Relaxed structures from a DFT study of Si on C's site near the interface of SiO2 on the polar faces of 4H-SiC (model 3)

They can include metastable forms and reference structures, such as a clean host or a free molecule. Learned potentials proposed many of the starting structures, and made any amorphous part.

A periodic cell (C90H8O62Si120, charge +2), relaxed in r2SCAN:
280
Lattice="11.0972 0 0 -0.4268 11.089 0 -0.2774 0.1456 26.3739" pbc="T T T"
C 4.136 4.505 0.609
C 3.28 7.491 0.586
C 0.038 0.064 0.725
C 8.033 0.797 0.656
C 5.032 1.536 0.684
C 1.963 2.195 0.736
C 10.133 3.022 0.716
C 7.144 3.776 0.668
C 1.161 5.23 0.734
C 5.51 9.654 0.663
C 9.303 5.976 0.784
C 6.318 6.719 0.75
C 0.335 8.181 0.776
C 8.51 8.996 0.806
C 2.413 10.419 0.816
Si 3.719 2.76 1.219
Si 9.773 1.272 1.252
Si 6.742 2.037 1.289
Si 0.73 3.507 1.317
Si 8.855 4.252 1.307
Si 5.859 4.992 1.294
Si 2.872 5.747 1.253
Si 8.035 7.215 1.324
Si 5.018 7.951 1.287
Si 4.188 10.894 1.257
Si -0.1 6.465 1.352
Si 2.03 8.667 1.354
Si 10.231 9.457 1.383
Si 7.174 10.195 1.353
Si 1.624 0.553 1.595
C 9.73 1.284 3.187
C 6.728 2.03 3.186
C 3.723 2.768 3.156
C 0.749 3.506 3.219
C 8.858 4.244 3.207
C 5.864 4.989 3.189
C 2.887 5.737 3.173
C -0.094 6.468 3.243
C 8.019 7.225 3.217
C 5.012 7.949 3.19
C 2.04 8.674 3.25
C 7.165 10.172 3.23
C 4.168 10.896 3.182
C 10.177 9.434 3.269
C 1.614 0.551 3.392
Si 6.3 0.306 3.828
Si 8.44 2.516 3.819
Si 5.439 3.262 3.8
Si 2.46 4.008 3.81
Si 10.567 4.743 3.842
Si 7.581 5.484 3.819
Si 4.586 6.223 3.814
Si 6.726 8.441 3.828
Si 3.743 9.178 3.839
Si 3.343 1.054 3.863
Si 0.311 1.799 3.885
Si 1.612 6.952 3.853
Si 9.728 7.705 3.859
Si 0.766 9.895 3.923
Si 8.88 10.662 3.853
C 6.298 0.301 5.732
C 8.436 2.518 5.728
C 5.442 3.261 5.71
C 2.462 4.007 5.731
C 10.573 4.745 5.747
C 7.582 5.482 5.725
C 4.587 6.223 5.727
C 6.724 8.435 5.73
C 3.739 9.181 5.746
C 3.327 1.049 5.76
C 0.32 1.793 5.776
C 1.612 6.957 5.763
C 9.719 7.703 5.76
C 0.758 9.91 5.807
C 8.868 10.655 5.755
Si 6.722 2.027 6.334
Si 3.742 2.773 6.345
Si 8.865 4.247 6.343
Si 5.872 4.987 6.324
Si 5.018 7.948 6.343
Si 1.61 0.56 6.389
Si 9.712 1.292 6.369
Si 0.755 3.516 6.363
Si 2.887 5.727 6.353
Si -0.101 6.471 6.367
Si 8.008 7.207 6.35
Si 2.038 8.683 6.384
Si 10.141 9.423 6.395
Si 7.156 10.157 6.352
Si 4.17 10.902 6.367
C 6.716 2.023 8.227
C 3.73 2.766 8.242
C 8.874 4.252 8.237
C 5.872 4.988 8.225
C 8.009 7.208 8.245
C 5.017 7.946 8.245
C 7.155 10.147 8.249
C 1.602 0.562 8.297
C 9.715 1.287 8.256
C 0.759 3.51 8.27
C 2.882 5.729 8.302
C -0.102 6.483 8.277
C 2.025 8.691 8.289
C 10.14 9.425 8.296
C 4.157 10.897 8.263
Si 8.005 0.789 8.847
Si 7.165 3.75 8.826
Si 4.184 4.461 8.832
Si 10.984 0.062 8.922
Si 5.003 1.536 8.869
Si 2.037 2.283 8.917
Si 10.144 3.006 8.875
Si 1.137 5.23 8.867
Si 9.285 5.983 8.877
Si 6.308 6.718 8.851
Si 3.317 7.49 8.859
Si 0.319 8.206 8.935
Si 8.437 8.922 8.908
Si 5.446 9.673 8.873
Si 2.452 10.415 8.915
C 7.993 0.781 10.719
C 7.167 3.756 10.696
C 6.307 6.716 10.737
C 10.972 0.069 10.84
C 4.981 1.54 10.766
C 2.04 2.288 10.842
C 10.16 3.003 10.768
C 4.166 4.464 10.775
C 1.149 5.24 10.837
C 9.305 5.99 10.772
C 3.302 7.476 10.821
C 8.439 8.911 10.831
C 5.435 9.66 10.765
C 2.441 10.405 10.824
Si 2.884 5.724 10.935
C 0.318 8.217 10.867
Si 6.715 2.025 11.278
Si 8.886 4.251 11.319
Si 5.898 4.989 11.298
Si 1.588 0.559 11.449
Si 9.654 1.297 11.411
Si 8.004 7.17 11.436
Si 5.045 7.934 11.387
Si 7.148 10.158 11.374
Si 4.159 10.892 11.396
Si 3.739 2.756 11.505
Si 0.749 3.493 11.462
Si -0.12 6.507 11.476
Si 2.01 8.706 11.505
Si 10.123 9.449 11.513
C 6.706 2.004 13.088
C 8.932 4.251 13.149
C 5.893 4.955 13.108
C 7.135 10.153 13.246
C 1.577 0.605 13.34
C 9.583 1.303 13.321
C 5.054 7.931 13.261
C 4.178 10.866 13.287
C 0.713 3.496 13.369
C -0.154 6.512 13.383
C 7.962 7.125 13.372
C 2.028 8.761 13.446
C 3.786 2.728 13.504
C 10.113 9.472 13.483
Si 6.31 0.348 13.775
Si 0.176 1.762 13.875
Si 8.281 2.644 13.853
Si 5.652 3.283 13.916
Si 10.527 4.757 13.927
Si 7.569 5.242 13.899
Si 6.741 8.44 13.856
Si 3.346 0.966 13.964
Si 4.959 6.228 13.978
Si 9.616 7.707 14.024
Si 3.823 9.159 13.968
Si 8.751 10.691 14.008
Si 0.749 10.029 14.066
Si 1.329 7.233 14.243
Si 2.323 3.594 14.342
Si 2.907 5.726 14.71
C 7.188 3.709 15.116
O 6.413 0.584 15.391
O -0.09 1.687 15.48
H 9.569 7.657 15.5
O 6.667 8.446 15.486
O 3.36 0.773 15.592
O 10.313 4.796 15.562
O 5.538 6.045 15.554
O 4.14 9.118 15.608
O 8.417 10.725 15.639
O 0.966 10.188 15.702
O 1.965 3.159 15.898
O 1.051 7.55 15.88
H 7.215 3.701 16.202
O 3.17 6.189 16.469
Si 5.493 8.871 16.523
Si 7.083 11.169 16.476
Si 1.938 11.113 16.635
Si 0.79 2.313 16.672
Si 4.815 6.19 16.982
Si 10.616 4.746 17.15
Si 1.704 6.803 17.151
O 6.222 10.062 17.329
O 1.472 1.107 17.468
O 7.908 1.251 17.488
O 0.925 5.469 17.487
O -0.186 3.215 17.584
O 5.13 7.654 17.555
O 2.788 10.41 17.802
O 5.015 4.965 17.954
O 9.496 5.52 18.007
O 1.996 7.584 18.509
O 6.834 3.244 18.795
Si 7.511 1.774 18.952
Si 5.558 4.125 19.253
O -0.467 7.547 19.402
Si 2.64 10.455 19.427
Si 9.696 6.207 19.483
O 6.477 0.773 19.71
O 8.875 1.847 19.819
O 4.375 3.163 19.755
Si 1.02 8.091 19.765
O 1.232 9.696 19.784
O 3.892 9.559 19.93
O 8.23 6.615 19.994
O 3.063 0.865 20.052
O 10.452 5.086 20.382
O 6.003 5.208 20.35
O 5.958 7.857 20.478
Si 3.782 2.099 20.841
Si 6.825 6.532 20.793
Si 4.848 8.89 21.052
O 1.435 7.527 21.211
Si 6.259 0.599 21.328
Si 8.992 1.763 21.429
O 4.961 1.458 21.742
O 5.642 10.133 21.738
O 2.831 2.929 21.838
Si 10.369 4.496 21.893
O 10.066 0.676 21.953
O 7.554 1.276 22.015
O 9.392 3.219 21.971
O 3.901 8.046 22.047
O 2.869 5.608 22.12
Si 2.56 7.19 22.332
O 7.141 6.386 22.37
O 0.697 4.156 22.533
Si 2.301 4.196 22.689
O 9.683 5.649 22.766
O 8.756 9.64 23.241
Si 8.286 6.018 23.445
Si 9.497 11.076 23.408
O 2.056 7.556 23.858
O -0.124 11.067 24.071
O 2.728 4.163 24.262
O 8.66 7.295 24.339
O 9.026 0.837 24.441
Si 8.062 8.764 24.414
O 7.824 4.898 24.483
O 6.454 8.636 24.502
O 5.311 4.16 24.598
O 7.144 2.437 24.659
O 3.96 9.117 24.678
O 5.952 11.118 24.653
O 4.109 6.41 24.767
Si 3.947 4.828 25.121
Si 3.19 7.73 25.058
Si 7.594 0.997 25.175
Si 6.785 3.89 25.186
Si 5.386 9.686 25.178
Si 0.821 0.408 25.533
O 1.368 1.979 25.691
O 8.535 9.469 25.783
O 1.739 10.554 25.767
H 4.76 1.668 25.958
H 9.889 3.195 25.991
H 0.831 5.371 26.009
H 6.058 6.864 26.028
H 9.064 6.135 26.07
H 0.056 8.334 26.052

A periodic cell (C90H8O62Si120, charge +2), relaxed in r2SCAN:
280
Lattice="11.0972 0 0 -0.4268 11.089 0 -0.2774 0.1456 26.3739" pbc="T T T"
C 4.13 4.5 0.593
C 3.281 7.49 0.582
C 0.036 0.052 0.725
C 8.032 0.789 0.652
C 5.031 1.529 0.676
C 1.966 2.173 0.716
C 10.133 3.011 0.709
C 7.139 3.766 0.66
C 1.162 5.219 0.724
C 6.315 6.711 0.741
C 5.512 9.648 0.66
C 9.302 5.966 0.777
C 0.335 8.173 0.767
C 8.509 8.986 0.796
C 2.419 10.422 0.807
Si 3.723 2.761 1.216
Si 9.762 1.265 1.256
Si 6.74 2.032 1.288
Si 0.719 3.504 1.321
Si 8.847 4.245 1.304
Si 5.854 4.985 1.287
Si 2.871 5.743 1.252
Si -0.106 6.456 1.349
Si 8.029 7.207 1.321
Si 5.017 7.946 1.287
Si 4.197 10.89 1.263
Si 2.025 8.656 1.358
Si 10.223 9.445 1.387
Si 7.172 10.189 1.352
Si 1.608 0.542 1.606
C 3.722 2.761 3.145
C 9.73 1.275 3.182
C 6.728 2.021 3.181
C 0.751 3.496 3.209
C 8.858 4.235 3.199
C 5.862 4.981 3.179
C 2.886 5.732 3.164
C -0.094 6.46 3.234
C 8.019 7.217 3.21
C 5.012 7.942 3.184
C 2.04 8.671 3.242
C 7.167 10.163 3.225
C 4.17 10.89 3.18
C 10.178 9.426 3.264
C 1.614 0.543 3.392
Si 6.3 0.3 3.831
Si 8.437 2.51 3.821
Si 5.438 3.258 3.801
Si 2.461 4.004 3.813
Si 10.564 4.738 3.845
Si 7.577 5.477 3.82
Si 4.586 6.217 3.816
Si 6.724 8.433 3.832
Si 3.745 9.171 3.844
Si 3.345 1.049 3.867
Si 0.307 1.794 3.891
Si 1.611 6.945 3.856
Si 9.724 7.697 3.862
Si 0.764 9.886 3.932
Si 8.877 10.653 3.858
C 6.3 0.293 5.728
C 8.437 2.511 5.722
C 5.441 3.255 5.702
C 2.463 4 5.719
C 10.575 4.738 5.739
C 7.581 5.475 5.718
C 4.588 6.216 5.715
C 6.724 8.427 5.727
C 3.74 9.173 5.742
C 3.328 1.043 5.755
C 0.321 1.786 5.771
C 1.612 6.952 5.751
C 9.72 7.695 5.755
C 0.76 9.901 5.805
C 8.87 10.646 5.752
Si 6.722 2.021 6.335
Si 8.866 4.242 6.343
Si 5.869 4.983 6.331
Si 1.613 0.552 6.395
Si 9.714 1.284 6.371
Si 3.742 2.769 6.353
Si 0.76 3.511 6.371
Si 2.89 5.719 6.364
Si -0.094 6.465 6.375
Si 8.009 7.199 6.355
Si 5.018 7.936 6.354
Si 2.042 8.67 6.396
Si 10.144 9.414 6.402
Si 7.157 10.147 6.356
Si 4.171 10.893 6.37
C 9.716 1.28 8.249
C 6.716 2.019 8.22
C 3.73 2.767 8.236
C 8.874 4.248 8.228
C 5.866 4.985 8.22
C 8.012 7.202 8.243
C 5.013 7.936 8.244
C 7.155 10.14 8.246
C 1.604 0.554 8.294
C 0.761 3.508 8.261
C 2.882 5.724 8.263
C -0.094 6.476 8.269
C 2.031 8.678 8.287
C 10.143 9.418 8.295
C 4.159 10.89 8.257
Si 8.005 0.783 8.845
Si 7.16 3.752 8.823
Si 10.988 0.055 8.923
Si 5 1.533 8.865
Si 2.04 2.281 8.915
Si 10.149 3.003 8.868
Si 4.162 4.476 8.865
Si 1.169 5.231 8.897
Si 9.296 5.979 8.875
Si 6.306 6.711 8.856
Si 3.312 7.449 8.901
Si 0.329 8.195 8.939
Si 8.44 8.914 8.911
Si 5.444 9.659 8.874
Si 2.456 10.4 8.915
C 7.993 0.777 10.713
C 7.166 3.757 10.69
C 6.31 6.716 10.739
C 10.975 0.064 10.835
C 4.985 1.533 10.756
C 2.04 2.286 10.834
C 10.149 2.995 10.752
C 4.158 4.469 10.759
C 1.15 5.233 10.799
C 9.307 5.988 10.767
C 3.305 7.458 10.811
C 8.445 8.907 10.829
C 5.439 9.657 10.762
C 2.446 10.405 10.82
C 0.329 8.212 10.868
Si 6.713 2.029 11.273
Si 8.883 4.249 11.313
Si 5.878 4.987 11.3
Si 1.593 0.559 11.444
Si 9.653 1.295 11.407
Si 0.736 3.504 11.436
Si 2.874 5.709 11.362
Si 8.008 7.165 11.435
Si 5.032 7.931 11.389
Si 7.15 10.155 11.373
Si 4.164 10.89 11.396
Si 3.748 2.771 11.485
Si -0.1 6.487 11.464
Si 2.037 8.695 11.501
Si 10.134 9.441 11.511
C 6.712 2.009 13.081
C 8.93 4.249 13.141
C 5.909 4.962 13.115
C 7.149 10.155 13.241
C 1.585 0.599 13.332
C 9.58 1.293 13.315
C 0.672 3.458 13.335
C 5.09 7.947 13.266
C 4.193 10.871 13.287
C -0.133 6.506 13.387
C 7.99 7.119 13.37
C 3.803 2.719 13.493
C 2.058 8.774 13.458
C 10.128 9.468 13.479
Si 2.865 5.67 13.675
Si 6.32 0.355 13.775
Si 0.168 1.755 13.862
Si 8.279 2.649 13.855
Si 5.654 3.296 13.919
Si 10.52 4.755 13.93
Si 7.575 5.248 13.908
Si 6.768 8.445 13.858
Si 3.348 0.968 13.963
Si 4.956 6.252 14.001
Si 9.639 7.71 14.038
Si 3.859 9.168 14
Si 8.758 10.691 14.005
Si 0.755 10.032 14.082
Si 1.377 7.235 14.245
Si 2.291 3.624 14.259
C 7.187 3.712 15.12
O 6.436 0.598 15.384
O -0.054 1.722 15.469
H 9.615 7.667 15.514
O 6.735 8.432 15.482
O 3.354 0.777 15.587
O 10.296 4.829 15.558
O 5.429 6.046 15.555
O 4.213 9.126 15.628
O 8.443 10.742 15.632
O 0.947 10.203 15.718
O 1.959 3.307 15.843
O 1.242 7.448 15.86
H 7.208 3.707 16.206
Si 7.535 0.096 16.469
Si 5.571 8.843 16.54
Si 0.818 2.412 16.636
Si 1.918 11.15 16.642
O 3.24 6.138 16.914
Si 4.83 6.178 17.057
Si 10.582 4.802 17.159
Si 1.802 6.76 17.233
O 6.28 10.067 17.32
O 1.513 1.214 17.437
O 7.916 1.286 17.467
O -0.197 3.261 17.555
O 0.841 5.541 17.569
O 5.288 7.642 17.583
O 2.725 10.429 17.821
O 5.332 4.955 17.941
O 9.426 5.549 18.001
O 1.868 7.68 18.549
Si 7.578 1.73 18.97
O 6.971 3.228 18.971
Si 5.656 4.116 19.282
Si 2.589 10.476 19.444
Si 9.63 6.241 19.475
O 10.515 7.614 19.462
O 6.529 0.716 19.693
O 4.424 3.152 19.68
O 8.966 1.706 19.802
Si 0.916 8.155 19.791
O 1.17 9.763 19.847
O 3.849 9.579 19.934
O 8.157 6.606 19.997
O 3.059 0.893 20.056
O 10.406 5.119 20.368
O 5.966 5.175 20.458
O 5.883 7.835 20.521
Si 3.822 2.128 20.794
Si 6.774 6.526 20.825
Si 4.791 8.901 21.059
Si 6.279 0.582 21.305
O 1.33 7.586 21.251
Si 9.031 1.716 21.411
O 5.005 1.491 21.697
O 5.608 10.132 21.748
O 2.893 2.986 21.796
O 9.388 3.196 21.916
Si 10.355 4.483 21.855
O 10.118 0.666 21.981
O 7.594 1.223 22.002
O 2.811 5.66 22.11
O 3.819 8.099 22.066
Si 2.481 7.236 22.331
O 7.143 6.424 22.401
O 0.693 4.122 22.473
Si 2.295 4.219 22.643
O 9.681 5.599 22.79
O 8.745 9.631 23.241
Si 8.291 6.014 23.448
Si 9.502 11.055 23.415
O 2.021 7.565 23.888
O -0.121 11.016 24.09
O 2.712 4.175 24.228
O 8.687 7.286 24.348
Si 8.064 8.745 24.411
O 9.045 0.824 24.457
O 7.803 4.911 24.499
O 6.457 8.618 24.514
O 5.296 4.136 24.594
O 7.157 2.432 24.651
O 3.959 9.115 24.684
O 5.962 11.107 24.651
O 4.105 6.407 24.761
Si 3.186 7.725 25.048
Si 3.933 4.822 25.094
Si 7.601 0.99 25.166
Si 6.776 3.882 25.175
Si 5.39 9.677 25.171
Si 0.808 0.389 25.537
O 1.382 1.961 25.697
O 8.537 9.459 25.78
O 1.761 10.58 25.777
H 4.762 1.658 25.95
H 9.886 3.182 25.983
H 0.833 5.358 25.998
H 6.054 6.857 26.02
H 0.054 8.327 26.043
H 9.059 6.127 26.062

A periodic cell (C90H8O62Si120, charge +3, net moment 1 μB), relaxed in r2SCAN:
280
Lattice="11.0972 0 0 -0.4268 11.089 0 -0.2774 0.1456 26.3739" pbc="T T T"
C 4.141 4.507 0.588
C 3.298 7.499 0.597
C 0.043 0.051 0.723
C 8.044 0.791 0.654
C 5.051 1.537 0.678
C 1.994 2.156 0.704
C 10.153 3.009 0.708
C 7.154 3.768 0.659
C 1.185 5.213 0.727
C 6.331 6.716 0.741
C 5.524 9.652 0.666
C 9.32 5.97 0.763
C 0.353 8.175 0.764
C 8.521 8.979 0.788
C 2.437 10.444 0.79
Si 3.75 2.772 1.22
Si 9.769 1.267 1.26
Si 6.76 2.037 1.293
Si 0.727 3.508 1.335
Si 8.863 4.25 1.298
Si 5.871 4.99 1.285
Si 2.89 5.746 1.264
Si -0.089 6.455 1.348
Si 8.046 7.205 1.322
Si 5.037 7.95 1.295
Si 7.19 10.188 1.349
Si 4.223 10.898 1.269
Si 2.035 8.654 1.366
Si 10.231 9.437 1.386
Si 1.598 0.537 1.619
C 3.744 2.766 3.147
C 9.753 1.279 3.185
C 6.751 2.026 3.184
C 0.776 3.496 3.215
C 8.883 4.24 3.197
C 5.884 4.985 3.179
C 2.91 5.736 3.172
C -0.069 6.462 3.232
C 8.043 7.217 3.212
C 5.037 7.946 3.19
C 2.062 8.681 3.244
C 7.191 10.165 3.224
C 4.19 10.896 3.182
C 10.199 9.428 3.263
C 1.633 0.547 3.398
Si 6.327 0.303 3.831
Si 8.462 2.514 3.822
Si 5.464 3.26 3.802
Si 2.488 4.007 3.818
Si 10.588 4.742 3.846
Si 7.603 5.478 3.82
Si 4.613 6.22 3.819
Si 6.752 8.435 3.832
Si 3.772 9.176 3.846
Si 3.369 1.054 3.868
Si 0.328 1.798 3.901
Si 1.636 6.948 3.857
Si 9.75 7.697 3.863
Si 0.784 9.889 3.937
Si 8.901 10.655 3.858
C 6.33 0.297 5.728
C 8.468 2.515 5.725
C 5.471 3.258 5.706
C 2.494 4.005 5.727
C 10.608 4.743 5.744
C 7.613 5.477 5.721
C 4.62 6.22 5.721
C 6.758 8.431 5.729
C 3.77 9.18 5.744
C 3.356 1.05 5.758
C 0.352 1.794 5.782
C 1.645 6.958 5.755
C 9.756 7.698 5.759
C 0.79 9.908 5.81
C 8.903 10.652 5.753
Si 6.753 2.024 6.334
Si 8.899 4.245 6.345
Si 5.902 4.984 6.328
Si 5.05 7.944 6.348
Si 1.643 0.56 6.399
Si 9.744 1.29 6.376
Si 3.774 2.775 6.355
Si 0.792 3.52 6.379
Si 2.922 5.725 6.359
Si -0.06 6.468 6.378
Si 8.044 7.202 6.351
Si 2.072 8.68 6.395
Si 10.175 9.419 6.402
Si 7.19 10.153 6.351
Si 4.201 10.902 6.369
C 6.754 2.02 8.223
C 3.768 2.771 8.248
C 8.919 4.25 8.233
C 5.909 4.984 8.224
C 8.057 7.204 8.24
C 5.052 7.944 8.244
C 7.196 10.148 8.241
C 1.641 0.561 8.302
C 9.755 1.288 8.257
C 0.804 3.519 8.283
C 2.925 5.728 8.274
C -0.047 6.477 8.285
C 2.067 8.686 8.293
C 10.183 9.423 8.298
C 4.192 10.901 8.258
Si 8.044 0.788 8.847
Si 7.209 3.746 8.817
Si 6.352 6.716 8.836
Si -0.073 0.062 8.926
Si 5.04 1.54 8.871
Si 2.079 2.286 8.927
Si 10.19 3.007 8.88
Si 4.207 4.477 8.851
Si 1.215 5.239 8.904
Si 9.341 5.979 8.877
Si 3.348 7.464 8.876
Si 0.364 8.201 8.944
Si 8.478 8.921 8.902
Si 5.484 9.678 8.856
Si 2.491 10.41 8.921
C 8.037 0.78 10.72
C 7.229 3.743 10.685
C 6.358 6.717 10.718
C 5.482 9.683 10.74
C -0.082 0.07 10.841
C 5.026 1.541 10.769
C 10.209 3.001 10.77
C 4.216 4.467 10.783
C 9.371 5.985 10.772
C 3.345 7.474 10.818
C 8.484 8.912 10.818
C 2.482 10.407 10.832
C 2.085 2.291 10.851
C 1.229 5.246 10.879
C 0.366 8.215 10.877
Si 5.964 4.972 11.249
Si 2.971 5.73 11.228
Si 6.76 2.02 11.284
Si 8.942 4.249 11.32
Si 5.088 7.965 11.315
Si 9.697 1.296 11.414
Si 8.066 7.166 11.407
Si 7.193 10.156 11.367
Si 4.198 10.897 11.397
Si 1.629 0.565 11.457
Si 3.786 2.756 11.51
Si 0.793 3.499 11.473
Si -0.05 6.504 11.505
Si 2.057 8.706 11.521
Si 10.168 9.447 11.507
C 6.746 2.001 13.101
C 5.979 4.936 13.074
C 8.979 4.253 13.151
C 5.096 7.972 13.185
C 7.169 10.135 13.243
C 1.609 0.616 13.346
C 9.608 1.296 13.326
C 8.034 7.115 13.326
C 4.219 10.865 13.291
C 0.732 3.489 13.377
C -0.07 6.515 13.431
C 3.833 2.704 13.527
C 2.067 8.781 13.48
C 10.152 9.471 13.464
Si 4.93 6.244 13.605
Si 6.349 0.336 13.782
Si 6.8 8.403 13.808
Si 0.196 1.764 13.883
Si 8.317 2.654 13.858
Si 5.686 3.278 13.923
Si 7.628 5.261 13.888
Si 3.381 0.948 13.987
Si 10.561 4.765 13.958
Si 9.674 7.712 14.023
Si 3.861 9.169 13.969
Si 8.788 10.675 13.997
Si 0.769 10.047 14.069
Si 2.343 3.548 14.332
Si 2.916 5.671 14.364
Si 1.397 7.284 14.357
C 7.195 3.75 15.121
O 4.511 5.933 15.268
O 6.453 0.541 15.399
O 6.701 8.207 15.419
O -0.091 1.744 15.483
H 9.595 7.681 15.498
O 3.353 0.74 15.614
O 10.267 4.826 15.578
O 4.224 9.071 15.59
O 8.456 10.657 15.623
O 0.905 10.224 15.706
O 1.966 3.227 15.906
O 1.17 7.564 15.971
H 7.222 3.719 16.207
Si 5.574 8.716 16.466
Si 7.122 11.085 16.466
Si 0.77 2.394 16.68
Si 1.876 11.139 16.656
Si 4.572 6.049 16.996
Si 10.458 4.798 17.192
O 3.009 6.069 17.186
O 6.313 9.904 17.262
Si 1.612 6.843 17.366
O 5.263 7.433 17.405
O 1.45 1.18 17.465
O 7.925 1.164 17.483
O -0.233 3.275 17.582
O 5.238 4.769 17.654
O 0.623 5.648 17.661
O 2.642 10.392 17.846
O 9.264 5.513 18.018
O 1.755 7.743 18.673
O 6.905 3.174 18.845
Si 7.541 1.688 18.948
Si 5.583 4.064 19.101
Si 9.536 6.243 19.478
O 10.405 7.633 19.498
Si 2.496 10.486 19.471
O 4.358 3.132 19.574
O 6.492 0.687 19.684
O 8.912 1.729 19.802
Si 0.777 8.216 19.893
O 1.063 9.82 19.917
O 8.076 6.644 20.007
O 3.76 9.59 19.954
O 2.991 0.912 20.055
O 5.855 5.226 20.182
O 10.337 5.113 20.34
O 5.776 7.836 20.547
Si 3.772 2.158 20.748
Si 6.663 6.504 20.765
Si 4.699 8.921 21.086
Si 6.226 0.592 21.299
Si 8.986 1.718 21.412
O 1.181 7.655 21.358
O 4.97 1.541 21.648
O 2.872 3.057 21.74
Si 10.306 4.487 21.833
O 5.525 10.152 21.761
O 9.344 3.196 21.919
O 10.087 0.678 21.974
O 7.55 1.214 21.998
O 2.723 5.717 22.108
O 3.711 8.149 22.099
O 7.004 6.253 22.335
Si 2.381 7.281 22.378
O 0.646 4.136 22.462
Si 2.25 4.255 22.622
O 9.609 5.611 22.736
O 8.74 9.639 23.233
Si 8.2 5.98 23.385
Si 9.491 11.062 23.407
O 1.975 7.578 23.956
O -0.124 11.033 24.083
O 2.698 4.193 24.203
O 8.588 7.272 24.255
Si 8.039 8.748 24.388
O 9.043 0.821 24.464
O 7.786 4.904 24.492
O 6.432 8.645 24.499
O 7.156 2.432 24.649
O 5.283 4.125 24.597
O 3.937 9.131 24.705
O 5.945 11.126 24.664
O 4.097 6.414 24.756
Si 3.923 4.826 25.08
Si 3.183 7.73 25.067
Si 7.598 0.995 25.168
Si 6.767 3.878 25.174
Si 5.375 9.694 25.175
Si 0.791 0.391 25.535
O 1.419 1.957 25.709
O 8.556 9.416 25.766
O 1.784 10.63 25.785
H 4.783 1.665 25.953
H 9.908 3.184 25.983
H 0.858 5.351 26.001
H 9.071 6.135 26.045
H 6.07 6.866 26.019
H 0.075 8.326 26.039
